Computed values

We ran PBEsol on TaNbN2 (space group Cm) (+1.2% uniaxial strain along [001]) and found that its density of electronic states g(E) within roughly 0.4 eV on either side of the Fermi level is 0.133 states/eV per atom, its E_strain is 2.183 meV per atom and its axial stress under uniaxial loading (tensile positive) is 5.196 GPa.